When FeCoGe4 (space group Cmmm) is calculated with r2SCAN meta-GGA, the cell length a is 8.117 angstrom, the length of lattice vector b is 8.136 angstrom, the unit cell dimension c is 3.012 angstrom, the crystal density is 6.766 g/cm3, the average nearest-neighbour interatomic distance is 2.295 angstrom and the mean nearest-neighbour (NN) distance of cobalt for a coordination number of 6 is 2.319 angstrom.
We ran DFT (PBEsol) on a (311)-oriented surface of Au (space group Im-3m, no. 229) (slab thickness = 12.2 Å) and found that its electronic density of states near the Fermi level (within about 0.2 eV) is 0.280 states/eV per atom.
We ran r2SCAN meta-GGA on a neutral O vacancy (next to 1 Ir) in Sc2IrInO8 (space group Cmmm) (24-atom cell, from the pure elements) and found that its energy of formation is 1.90 eV.
When RhPtSi (space group F-43m, no. 216) is calculated with PBEsol+DMFT, the maximum PM-phase persistent d-shell moment is 0.030 μ_B and the largest equal-time local magnetic moment of any d shell is 1.160 μ_B.
When Fe2Ni12AlGa (space group I4/mmm, no. 139) is calculated with DFT (PBEsol), the electronic density of states near the Fermi level (within about 0.4 eV) is 0.830 states/eV per atom, the spin polarisation of the electronic states near the Fermi level is -30.97 %, the highest spin moment of any atom is 2.777 μ_B, the E_MCA (positive: easy axis, negative: easy plane) is 0.006 meV/atom, the Ku is 0.082 MJ/m³ and the mL (most magnetic element) is 0.048 μ_B.
When Ti3Pt4Si4 (space group Immm, no. 71) is calculated with HISS, the computed electronic band gap is 0.00 eV.
When a neutral O vacancy (site 2 of 5) in Y6TaNbO14 (space group C2/m, no. 12) (calculated in a cell of 44 atoms) is calculated with HSE06 hybrid DFT, the computed width of the largest electronic gap close to EF is 2.776 eV and the computed energy of the lowest unoccupied state relative to the highest occupied state is 1.950 eV.
We ran r2SCAN meta-GGA on a neutral K vacancy (site 1 of 2) in K3Ta2FeO9 (space group P-3m1, no. 164) (calculated in a cell of 30 atoms) and found that its total spin moment ms of the cell is 7 μ_B and its highest spin moment of any atom is 2.299 μ_B.
We ran r2SCAN meta-GGA on a (10-11)-oriented surface of Ta3Nb4Co6 (space group R-3m, no. 166) (slab thickness = 4.2 Å) (remark: doubtful) and found that its vacuum work function is 4.06 eV.
When a (001)-oriented surface of PdNiSn (space group P21/m, no. 11) (slab thickness = 12.4 Å) is calculated with HSE06 hybrid DFT, the vacuum work function is 4.40 eV.
In experiments on As2Te3 (C2/m), the band gap is 1.0 eV (298 K). We ran DFT-LDA on alpha-As2Te3 and found that its computed width of the largest electronic gap close to EF is 0.383 eV and its computed energy of the lowest unoccupied state relative to the highest occupied state is 0.383 eV.
When Hf2TaRh3Zn6 (space group Cmm2, no. 35) is calculated with r2SCAN meta-GGA, the bulk modulus B is 140 GPa.
We ran v2-sregTM on V5Ni (space group Cmmm) and found that its electronic density of states near the Fermi level (within about 0.2 eV) is 1.143 states/eV per atom.
When Zn substituting for Ga (site 3 of 3) in Ga3B2P5 (space group R3m) (1 in 9) is calculated with r2SCAN meta-GGA, the computed energy of the lowest unoccupied state relative to the highest occupied state is 0.000 eV.
When a (110)-oriented film of ordered Hf0.5Zr0.5Ag (thickness ≈ 7 Å) is calculated with HSE06 hybrid DFT, the computed electronic band gap is 0.00 eV.
When a Ga substitutional on Pd (site 2 of 2) in Na2Pd3O4 (space group Immm, no. 71) (1-in-12 replacement) is calculated with PBEsol+DMFT, the maximum PM-phase persistent d-shell moment is 0.314 μ_B and the largest equal-time local magnetic moment of any d shell is 0.903 μ_B.
When LaYPo2 (space group P4/mmm) is calculated with HSE06 hybrid DFT, the average volume per atom is 33.9 Å^3/atom.
We ran r2SCAN meta-GGA on the (001) surface of ThPo2Br2 (space group C2/m) (13.5 Å film) (remark: doubtful) and found that its electronic density of states near the Fermi level (within about 0.2 eV) is 0.230 states/eV per atom.
We ran r2SCAN meta-GGA on a Se substitutional on N (site 1 of 2) in Ti8N3O (space group C2/m, no. 12) (1-in-9 replacement) and found that its electronic density of states near the Fermi level (within about 0.4 eV) is 0.619 states/eV per atom.
In experiments on Cr23C6 (Fm-3m), the formation enthalpy is -87.2 kcal/mol (298 K). When Cr23C6 (space group Fm-3m, no. 225) is calculated with HSE06 hybrid DFT (remark: doubtful: it includes the strain energy of another functional's geometry), the enthalpy of formation is 0.78 eV per atom.
When Nb4GaC2P (space group P-6m2, no. 187) is calculated with r2SCAN meta-GGA, the cell length a is 3.239 angstrom, the unit cell dimension c is 12.41 angstrom, the crystal density is 7.311 g/cm3, the average nearest-neighbour interatomic distance is 2.323 angstrom and the shortest interatomic contact is 2.183 angstrom.
When Ba3In4Ge2 (space group C2/m, no. 12) is calculated with r2SCAN meta-GGA, the electronic density of states near the Fermi level (within about 0.4 eV) is 0.272 states/eV per atom.
We ran DFT (PBEsol) on a Nb substitutional on W (next to 9 Al and 3 Cu) in W2AgCuAl8 (space group P312, no. 149) (1-in-6 replacement) and found that its electronic density of states near the Fermi level (within about 0.4 eV) is 0.519 states/eV per atom.
We ran DFT-LDA on K2LiAlP2 (space group Ibam, no. 72) and found that its computed electronic band gap is 1.89 eV.
We ran r2SCAN meta-GGA on a Cu substitutional on Ti in NiAs-type TiSe (1-in-18 replacement) and found that its electronic density of states near the Fermi level (within about 0.4 eV) is 0.734 states/eV per atom.
When a Zn substitutional on Ge (site 2 of 2) in Sr2AuGe3 (space group Fmmm, no. 69) (1-in-12 replacement) is calculated with PET-OMat-S (machine-learned potential), the substitution energy is 0.21 eV.
When a (10-10)-oriented surface of Zr2RuGa3 (space group P63/mmc, no. 194) (slab thickness = 4.5 Å) is calculated with r2SCAN meta-GGA, the surface energy γ is 1.63 J m-2.
We ran r2SCAN meta-GGA on a (001)-oriented film of Pt6Cu5Sb (ca. 12 Å thick, in the ordered crystal's own setting) and found that its computed electronic band gap is 0.00 eV.
When ScTi2Ir9 (space group P4/mmm) is calculated with r2SCAN meta-GGA, the enthalpy of formation is -0.74 eV per atom.
When SrPdZn (space group Pnma, no. 62) is calculated with HSE06 hybrid DFT, the enthalpy of formation is -0.62 eV per atom.
When a (10-10)-oriented surface of Au3Cu3Ga (space group P63/m, no. 176) (slab thickness = 12.5 Å) is calculated with DFT (PBEsol), the electronic density of states near the Fermi level (within about 0.2 eV) is 0.318 states/eV per atom.
When a (110)-oriented surface of SrAuBi (space group F-43m, no. 216) (slab thickness = 5.0 Å) is calculated with HSE06 hybrid DFT, the computed Eg (direct) is 0.421 eV.